Calculated properties

| crystal | symmetry | theory | remark | formation energy [eV per atom] |
|---|---|---|---|---|
| stannite copper cadmium tin sulfide | I-42m | PBEsol | - | -0.45 |
| triclinic ordered Ta0.75Nb0.25AsP | P1 | PET-MAD-S 1.6 (machine-learned potential) | - | -0.64 |
| monoclinic AsSCl | P21/m | rVV10 | - | -0.53 |
| monoclinic Y3H3I2ClBr3 | Cm | rVV10 | - | -1.70 |
| MoNb3C2N2 | P3m1 | BEEF-vdW | - | -0.60 |
| Be3CdS2Se2 | R3m | HSE06 | doubtful: it includes the strain energy of another functional's geometry | -0.85 |
| Ga5AlAs4N2 | P3m1 | HSE06 | doubtful: it includes the strain energy of another functional's geometry | -0.24 |
| orthorhombic ordered ZnS0.25Se0.5Te0.25 | Pmm2 | LDA | - | -0.62 |
| monoclinic ordered In0.5Al0.25Ga0.25S0.25Se0.75 | Cm | LDA | doubtful: it includes the strain energy of another functional's geometry | -0.59 |
| hexagonal Ba5PbSr2Ta4O18 | P-6 | HSE06 | - | -2.94 |
| tetragonal RuRh2Zn | P4/mmm | HSE06 | doubtful: it includes the strain energy of another functional's geometry | -0.21 |
| cubic Ag3SO4F | P-43m | PBEsol | - | -0.86 |
| TiNiIn | P-62m | MACE-MPA-0 (machine-learned potential) | - | -0.26 |
| rhombohedral Sc4YAl3N8 | R3m | LDA | doubtful: it includes the strain energy of another functional's geometry | -1.91 |
| trigonal Zn6SSeTe4 | P3m1 | PBEsol | - | -0.47 |
| monoclinic LaYTl2S4 | P2/m | MACE-MPA-0 (machine-learned potential) | - | -1.51 |
| hexagonal Zr3RuAl3Sn2 | P-62m | MACE-MPA-0 (machine-learned potential) | - | -0.49 |
| K2InLiTeSe | I212121 | r2SCAN | - | -0.93 |
| orthorhombic AlTaPt2 | Pmm2 | r2SCAN-L | - | -0.67 |
| tetragonal Mg4AuTl | I422 | PBEsol | - | -0.17 |
| hexagonal K3BO3 | P63/m | r2SCAN+D3(BJ)-ATM | doubtful: it includes the strain energy of another functional's geometry | -2.10 |
| tetragonal Co2Cu2Al | I4/mmm | MS0 | doubtful: it includes the strain energy of another functional's geometry | -0.20 |
| Rb2TiBrCl5 | I4mm | PET-OMAD-S (machine-learned potential) | - | -1.83 |
| Ti4CuAg | P4/mmm | r2SCAN+SOC | - | -0.09 |